crystal	space group	system	theory	strain energy [meV/atom]	average in-plane normal stress (+ tensile, − compressive) [GPa]
trigonal Sn3S5Se	#156	ε_biax = -2.25% in the (0001) plane	LDA	11.00	-3.705